DFT results

GGA-PBE predicts that ordered BaSn₀.₅Ge₂.₅ [#38] (remark: doubtful: it includes the strain energy of another functional's geometry) has a ΔE_mix vs. P63/mmc BaSn₃ and P63/mmc BaGe₃ of 19.84 meV atom⁻¹.